Simulation summary

| Compound | System | Theory | Remark | Transition level above valence band of SnO (0/-1) [eV] | Transition level below conduction band of SnO (0/-1) [eV] | Transition level above valence band of amorphous Al2O3 (0/-1) [eV] | Transition level below conduction band of amorphous Al2O3 (0/-1) [eV] |
|---|---|---|---|---|---|---|---|
| interstitial H near the interface of amorphous Al2O3 on SnO(001) | distance 5.3 Å into SnO from interface 2, bonding: 1 O at q = +1, 2 Sn at q = -1 | HSE06+D3(BJ) | one site in one model; a metastable level; this method missed its lab check | 0.23 | 0.01 | 3.47 | 1.97 |